An ordered monolayer of the phosphonic acid C11H26NO3P (R-PO(OH)2 → RPO3H* + H*, R = 11-aminoundecyl, H* on a surface anion) on (-111) face of bare monoclinic ZrO$_2$ (Γ = 4.51 molecules nm⁻², 2/cell) was studied in rev-vdW-DF2 (remark: a proton has passed between the heads, so the equation gives their average form), where its number of gauche bonds in the tails equals 0 per cell, its mean number of bonds to the surface equals 1.5 per molecule and its mean bond length from the molecule's O to the surface's Zr equals 2.18 Å.